crystal & symmetry & system & functional & remark & formation energy [eV/atom] \\
\hline
CdMgPb$_2$Se$_6$Sn$_2$ & C2 & - & r2SCAN & - & -0.68 \\
NiSn$_2$ & Pnma & - & MACE-MPA-0 (machine-learned potential) & - & -0.15 \\
Ga$_2$SiTe & I$\bar{4}$2d & - & LDA & doubtful: it includes the strain energy of another functional's geometry & -0.11 \\
Pd6InSn & P-6m2 & - & RPA@r2SCAN & - & -0.54 \\
magnesium iodide (MgI$_2$) & P3m1 & sheet, 1 layer thick & GAM & doubtful: it includes the strain energy of another functional's geometry & -0.87 \\
Fe$_2$Pd$_3$Pt$_4$ & C2/m & - & r2SCAN & doubtful: it includes the strain energy of another functional's geometry & -0.21 \\
Ge$_6$Mn$_6$Zr & P6/mmm & - & PET-OMat-S (machine-learned potential) & - & -0.33 \\
AlAs$_4$Ga$_5$P$_2$ & Cm & - & HSE06 & doubtful: it includes the strain energy of another functional's geometry & -0.51 \\
Co$_3$Ge$_4$NiZr$_4$ & I$\bar{4}$2m & - & r2SCAN & doubtful: it includes the strain energy of another functional's geometry & -0.70 \\
Lu$_2$O$_7$TiZr & Imma & - & PBEsol & - & -3.41 \\
Te$_2$Ti$_6$Zn & P$\bar{6}$2m & - & optB86b-vdW & doubtful: it includes the strain energy of another functional's geometry & -0.38 \\
tungsten trisulphide (WS$_3$) & P6/mmm & - & PBEsol & - & -0.07 \\
Pd$_3$Pu$_2$Zn & R$\bar{3}$m & - & r2SCAN & doubtful: it includes the strain energy of another functional's geometry & -0.68 \\
CdHg3Se2S2 & Cmm2 & - & PET-MAD-S 1.6 (machine-learned potential) & - & -0.37 \\
Si3C2 & Imm2 & - & AM05 & doubtful: it includes the strain energy of another functional's geometry & -0.02 \\
AcO$_6$ScTe & P312 & - & r2SCAN & - & -2.74 \\